Simulation summary

formula & space group & case & method & result & expt. \\
\hline
orthorhombic barium indate & - & - & Boltzmann equation in r2SCAN & proportion of the phonon thermal conductivity due to interband tunnelling at 300 K in r2SCAN 13.4 %; ratio of maximum to minimum directional lattice thermal conductivity at 300 K from the Boltzmann transport equation with the r2SCAN functional 1.12; minimum over directions of the lattice thermal conductivity κ_l at 300 K from r2SCAN Boltzmann transport 2.63 W m-1 K-1; mode-averaged phonon linewidth normalized by frequency at 300 K with the r2SCAN meta-GGA 3.3 %; orientation-averaged phonon thermal conductivity at 300 K from r²SCAN Boltzmann transport calculations 2.76 W m-1 K-1 & - \\
K3PaO4 & No. 65 & - & hybrid DFT (HSE06) & cell volume per atom 18.3 Å³ per atom & - \\
Au2InGa2 & No. 194 & - & phonons alone in r2SCAN, at 300 K & r2SCAN electron mean free path at 300 K 10.9 nm & - \\
ZnBe3Te4 & No. 215 & - & DFT (r2SCAN) & shear modulus of elasticity 37 GPa; modulus of elasticity in tension 90 GPa & - \\
CdSiP2 & I-42d & - & r2SCAN+rVV10 & ΔE_f -0.28 eV/atom & formation enthalpy -108.8 kJ/mol, or -0.2819 eV/atom \\
SmAgAs2 & No. 62 & (401) face & DFT (r2SCAN) & E_surf 0.97 J m-2 & - \\
Cu2ZnSiTe2S2 & No. 5 & temperature: 300, mass of: Te, mass: 32.1 & Boltzmann equation in r2SCAN+rVV10, with Te's mass set to 32.1 & r2SCAN Boltzmann-transport lattice thermal conductivity κ_lat at 300 K, averaged over x, y and z, with the mass of one element artificially changed 7.05 W m-1 K-1; largest eigenvalue of κ_lat (r2SCAN, phonon BTE, T = 300 K, one element's mass altered) 7.39 W m-1 K-1; smallest principal component of the lattice thermal conductivity tensor at 300 K from the Boltzmann transport equation with r²SCAN and a modified mass for one element 6.82 W m-1 K-1; lattice thermal conductivity anisotropy κ_max/κ_min at 300 K with one element's mass changed (BTE, r2SCAN) 1.08; orientationally averaged lattice thermal conductivity κ_l at 300 K with monoisotopic elements and mass substitution on one species (Peierls–Boltzmann equation, r2SCAN) 7.15 W m-1 K-1; mean fractional linewidth ⟨Γ/ω⟩ at T = 300 K from the phonon BTE (r2SCAN, one element assigned a different mass) 2.45 % & - \\
Zn3PBr3 & Pm & - & HSEsol & calculated band gap 2.61 eV & - \\
SbTe & No. 164 & - & DFT (r2SCAN) & transport spin polarization (negative if minority spins dominate) 0.00 %; smallest unscreened plasma frequency for any polarisation direction 0.28 eV; maximum plasma frequency over all directions 0.51 eV; best-axis resistivity scaling figure of merit ρ_0 × λ 840.0 10⁻¹⁶ Ω m²; rms Fermi velocity 3.98 10⁵ m/s; a-axis plasma energy ħω_p 0.51 eV & - \\
ZnMnAl4S8 & No. 81 & - & r2SCAN+rVV10 & shear modulus of elasticity 28 GPa; modulus of elasticity in tension 71 GPa & - \\
Fe5IrSi2 & No. 160 & - & DFT (r2SCAN) & cell volume per atom 11.7 Å³ per atom & - \\
Na2PdH2 & I4/mmm & - & DFT (r2SCAN) & minimum over directions of the phonon-limited resistivity ρ at 300 K (r2SCAN, with SOC correction if any) 25.12 micro-ohm cm & - \\